Computed values

otherwise bare InP(110) slab with adsorbed methanol, associative (non-dissociative) adsorption at 0.68 nm⁻²; r2SCAN+rVV10; shortest bond from adsorbate O to surface In 2.31 angstrom; maximum change in C–O bond length upon adsorption 0.020 angstrom; maximum change in O–H bond length upon adsorption 0.017 angstrom; maximum change in C–H bond length upon adsorption -0.007 angstrom
Si(OEt)4 adsorbed on bare bixbyite In2O3(111), coverage 0.56 per nm², intact; r2SCAN+rVV10; shortest bond from adsorbate O to surface In 2.22 angstrom; shortest bond from adsorbate Si to surface O 1.77 angstrom; maximum change in Si–O bond length upon adsorption 0.133 angstrom; maximum change in C–O bond length upon adsorption 0.015 angstrom